Compound  Case  Functional  W-C distance (breaking bond) [Å]  W-C Mayer bond order (breaking bond)  H-O distance (breaking bond) [Å]  H-O Mayer bond order (breaking bond)  W-O distance (forming bond) [Å]  W-O Mayer bond order (forming bond)
the transition state of the gas-phase protolysis W(CH3)4(OH)2 + H2O → W(CH3)3(OH)3 + CH4  singlet path  ωB97X-D3(BJ)  2.45  0.50  1.25  0.45  2.23  0.48